Computed values

compound & symmetry & functional & remark & result \\
\hline
Ge2Sn2S3Te & Amm2 & DFT-LDA & - & hole conductivity effective mass (directional harmonic mean) 0.436 mₑ \\
ordered Cd0.2Zn0.8Te & P3m1 & GGA-PBEsol & - & hole conductivity effective mass (directional harmonic mean) 0.288 mₑ; isotropic shear modulus μ (Hill approximation) 20.82 GPa; polycrystalline Young's modulus (Hill) 54.51 GPa; C11 76.19 GPa; C12 35.29 GPa \\
YInO2S & P4mm & GGA-PBEsol & doubtful & hole conductivity effective mass (directional harmonic mean) 0.660 mₑ \\
K2AcLaO4 & P2/m & r²SCAN & - & hole conductivity effective mass (directional harmonic mean) 1.322 mₑ \\